Simulation summary

[RPBE at r²SCAN's lattice] MgO (Fm-3m), Li on Mg's site next to N on O's site, charge +3, Cs symmetry, local vibrational mode: the highest of 3 (remark: its lab check passed, but had no case like this): harmonic frequency = 977 cm⁻¹
[HSE06//r²SCAN+rVV10] initially bare α-Al2O3(1-102), after replacing 0.8 O per nm² by 2 Br each, reaction O(surface) + 2 HBr(g) → 2 Br(surface) + H2O(g), 1.22 nm² cell (remark: not checked against measurements): mean ΔE_rxn from zero up to this coverage = -0.87 eV
[DFT (PBEsol)] zirconium silicate (ZrSiO4) (I41/amd, #141), diffusion of interstitial As, path: the lowest for long-range travel along one line, charge +3 (remark: not checked against measurements): barrier height for migration = 1.03 eV
[DD-r²SCAN] wurtzite AlN (P63mc), Mo on Al's site, net spin 4 μB at charge -1 and 5 μB at charge -2: mass-weighted atomic displacement between the relaxed -1 and -2 charge states = 3.41 amu^½ Å, maximum atomic displacement between charge states -1 and -2 = 0.31 angstrom
[r2SCAN meta-GGA] indium zinc oxide (amorphous, 1 In per 3 Zn), O atom (bonded to 1 In and 3 Zn; 3.88 Å from the defect) at an O vacancy holding one H (charge +1; as H on metal; the missing O was bonded to 1 In and 3 Zn; nearest metals Zn at 1.7 Å, Zn at 2.2 Å, In at 2.2 Å, Zn at 2.5 Å and Zn at 3.2 Å) (remark: such values missed their lab check; a learned potential made the glass): C_Q (e²qQ/h) of ¹⁷O = -2.16 MHz, η (EFG) = 0.26
[DFT (PBEsol)] Ti diffusion along the Rh Σ5(001) twist GB (fcc) (remark: the same calculation in r2SCAN missed its lab check; may depend on the cell's width): Ti interstitial(cy) migration barrier along [310] = 0.71 eV, Ti interstitial(cy) migration barrier along [-130] = 0.71 eV
[r2SCAN meta-GGA] palladium silicide (Pd2Si) (P-62m, #189), vacancy-assisted Li migration, on Pd's site, paired with a vacancy of Pd: lithium Bader net charge in the minimum-energy state = 0.87 e, local magnetic moment on Li in the most stable configuration = 0 μB, relaxation volume in the lowest-energy state = -6.2 Å^3, minimum Li-Si distance in the ground state = 2.68 angstrom, minimum Li-Pd distance in the ground state = 2.73 angstrom
[rev-vdW-DF2] SiH2I* → SiHI* + H* on Si/Ti-terminated Ti5Si3(0001) (remark: not checked against measurements; the program warned about an electronic state): energy of reaction with all species adsorbed separately = -0.85 eV
[LAK on r²SCAN geometries] amorphous Ga-Zn oxide (Ga:Zn = 1:2), O atom (bonded to 1 Ga and 2 Zn; 3.88 Å from the defect) at interstitial H (charge -1; as a hydroxyl; nearest metals Zn at 2.4 Å, Zn at 2.4 Å, Ga at 2.5 Å, Zn at 2.9 Å and Zn at 3.1 Å) (remark: such values missed their lab check; a learned potential made the glass; metals trap two of the electrons, and in HSE06 such forms are almost never as stable as charge +1; includes a lasting rearrangement of the glass): C_Q (e²qQ/h) of ¹⁷O = 3.78 MHz
[r2SCAN meta-GGA] Al_Hf at the (110) twin boundary in monoclinic HfO2, substituting on the most compressed Hf site, charge -1, one solute atom per 1.15 nm² (remark: not checked against measurements; no finite-size charge correction): segregation energy E_seg (zero: solute substituting in bulk HfO2, negative: bound) = -0.16 eV
[PBEsol ΔSCF on r²SCAN+rVV10 geometries] clean (101)-oriented anatase-type TiO2 surface, C atom (in C9H21O3Ti; bonded to H, O and 2 C; C-O 1.45 Å, C-C 1.51 to 1.52 Å; one of 2 alike) of the adsorbed product of the step Ti(OiPr)4 → Ti(OiPr)3* + OiPr*, coverage 0.86 per nm² (remark: not checked against measurements; the product may have lower forms): core-level C 1s binding-energy shift (relative to C bonded to H, O and 2 C in gaseous Ti(OiPr)4) = 0.14 eV
[DD-PBE0 on HSE06 geometries] 4H-silicon carbide (P63mc, #186), Cl-Sc pair (Cl_{C}–Sc_{Si}), 4H polytype, charge -1, spin 1/2, on the hexagonal site of C and the quasi-cubic site of Si, about C1 symmetry, nucleus: Sc with 3 C at 2.06 to 2.14 Å and 1 Cl at 2.33 Å, part of the defect, 3.7 Å from the atom with the most spin (remark: not checked against measurements): e²qQ/h of ⁴⁵Sc = -29.6 MHz
[HSE06-D3//r²SCAN+rVV10] SiMe3(NMe2) adsorbed on GaAs(110), with one OH on each top Ga and one H on each top As, coverage 0.74 per nm², intact (remark: not checked against measurements; the surface is metastable, as it has a lower form; at best metastable, as a reacted form is lower in r2SCAN+rVV10): adsorption energy, defined as E(adsorbate/surface) − E(surface) − E(free adsorbate) = -0.79 eV
[r²SCAN+rVV10//rev-vdW-DF2] AlH(CH3)2(ads) on (Al,Co)-terminated CoAl(110) with CH3(ads) already present at 6.6 nm⁻², 0.91 nm² cell (remark: the same calculation in rev-vdW-DF2 missed its lab check on clean surfaces; the layer rearranges into a higher form than its reference, and a lower one may exist; an adsorbed state may be short-lived; it may split as it lands; the slab's lower magnetic state isn't used): change in E_ads with respect to the pristine surface (positive = less strongly bound) = 0.72 eV
[PBEsol ΔSCF on r²SCAN+rVV10 geometries] hydroxyl-covered β-Ga2O3(010) slab with 5.8 terminal and 5.8 bridging OH per nm² of surface, surface O atom (bonded to H and Ga, and to Hf of the adsorbate; 0.1 Å below the adsorbate-free surface's top heavy atom; one of 2 alike) beside reacted Hf(NMe2)4 (turned into C8H26HfN4 (with H2 from the slab, on O)), coverage 0.73 per nm² (remark: its lab check passed, but had no case like this; other products may be lower): BE(O 1s) relative to E_vac of the surface prior to adsorption (single-line experimental calibration) = 536.94 eV, binding energy offset of the oxygen 1s photoemission peak from the substrate's own peak = 1.17 eV
[PBEsol on HSE06 geometries] rutile germanium dioxide, Zn incorporated on the Ge sublattice (Zn_{Ge}), charge 0, spin 1, about Cs symmetry, nucleus: O with 2 Ge at 1.83 Å and 1 Zn at 1.98 Å, 2.81 Å from the atom with the most spin, mean of 2 alike (remark: another electronic state than HSE06's): ¹⁷O Fermi contact term = 1.13 MHz, axial component of the ¹⁷O hyperfine tensor, (A∥ − A_iso)/2 = 1.49 MHz, ¹⁷O quadrupole coupling constant = 6.23 MHz, atomic spin population (Voronoi partitioning) = 0.038 electrons
[r²SCAN+rVV10] clean (110) surface of RuO2, etch step CCl4(g) → CCl3 (on 1 Ru) + Cl (on 1 Ru), where the CCl3 is held only through its Cl, with no bond from its C to the surface (CCl4 breaking its C-Cl bond), 1.18 nm² cell (remark: r2SCAN+rVV10's magnetism here may be an artefact): Cl-C separation at the saddle point (bond broken in the reaction) = 2.42 angstrom, lower bound on the barrier's imaginary frequency along the reaction coordinate at the transition state = 113 cm⁻¹
[r2SCAN meta-GGA] monoclinic ZrO2 (P21/c), Cl on O's site next to a vacancy of O, charge -1, on the O site with 3 Zr at 2.05 to 2.16 Å (remark: such values missed their lab check, which had only other elements): initial-state Zr 3d core-level shift (CLS, binding-energy scale) from pristine bulk for one atom in the shell 4.3 Å from the defect center, higher in value of the shell's 2 site classes = -0.33 eV, Zr 3d binding energy shift relative to defect-free bulk in the initial-state approximation (single atom 5.1 Å from the defect centre) = -0.49 eV
[r2SCAN meta-GGA] W diffusion along the coincidence-site-lattice interface between Ru(0001) and Ti-terminated TiN(111), matched at 16:13 surface cells, rotated by 13.9°, TiN strained by 0.3% and 0.3% (remark: this method missed its lab check; an idealized interface): energy of the segregated solute minus that at its most stable site in bulk Ru = -0.11 eV
[optB88-vdW//rev-vdW-DF2] adsorbed cyclic C(CCH2)CCHCHCH on the CoSi2(110) surface exposing both Co and Si (remark: the same calculation in rev-vdW-DF2 missed its lab check): formation energy referenced to gas-phase CH4 and H2 = 7.41 eV
[ωB97X-D3(BJ)] product complex of the gas-phase ligand exchange Ti(CH3CH(CH3)O)4 + SiH2Cl2 → Ti(CH3CH(CH3)O)3Cl + SiH2ClOCH(CH3)2, singlet: S − ΣS(free reactants) at 298 K, 1 bar = -205.6 J/(mol K), r(O–Si) for the extra bond linking the two reactants = 1.95 angstrom, O-Si MBO (additional reactant–reactant bond) = 0.44, Hirshfeld partial charge summed over the first reactant's atoms = 0.28 e
[r²SCAN with a full core hole] indium gallium oxide (amorphous, 1 In per 1 Ga), O atom (neighbours Ga at 1.89 Å (which has 5 O), In at 2.16 Å (6 O), In at 2.20 Å (6 O), In at 2.37 Å (5 O)), defect-free, quenched sample 8, 1 eV broadening, energy scale calibrated to ZnO's measured peak (remark: not checked against measurements; a learned potential made the glass): O K-edge absorption intensity at the top of peak 1 of 2 (as a cross section) = 1.31 Mb, X-ray absorption cross-section σ at the 2nd of 2 O K-edge peaks = 0.79 Mb
[rev-vdW-DF2] clean ruthenium (10-10) surface, ordered monolayer of the thiol C8H18S (R-SH → RS* + ½ H2, R = octyl) (remark: not checked against measurements; a small difference, which magnifies errors): incremental reaction energy per added molecule (3.49 → 4.36 nm⁻², negative if exothermic) = -3.0 eV
[G0W0@ωB97X-D3(BJ)//ωB97X-D3(BJ)] gaseous Ru(C6H6)2, name: bis(benzene)ruthenium (remark: not checked against measurements): electron binding energy of occupied level 25, numbered downward from the highest with degenerate levels taken together = 24.1 eV, electron binding energy of occupied level 26, numbered downward from the highest with degenerate levels taken together = 25.5 eV, electron binding energy of occupied level 27, numbered downward from the highest with degenerate levels taken together = 26.9 eV